DFT-r2SCAN predicts that an O atom (bonded to 2 Ga and 1 Zn; 2.79 Å from the defect) at an O vacancy holding one H (charge -1; as H on metal; the missing O was bonded to 1 In, 1 Ga and 1 Zn; nearest metals Zn at 1.6 Å, Ga at 2.0 Å, In at 2.5 Å, Ga at 3.2 Å and Zn at 3.7 Å) in a-InGaZnO<sub>4</sub> (low density, 4.75 g/cc) (remark: not checked against measurements; a learned potential made the glass; metals trap two of the electrons, and in HSE06 such forms are almost never as stable as charge +1; without the cell's charged background, about 0.2 eV higher per unit of positive charge; with the core hole its sign may differ) has an initial-state O 1s core-level shift (CLS) from the mean O binding energy in the defect-free film of 0.06 eV and a defect-induced initial-state shift in the O 1s binding energy of the same atom of -0.21 eV.